First-principles data

Within PBEsol, a sheet of PdTa2TeS2Se3 (remark: doubtful) is found to have a work function of 5.0 eV.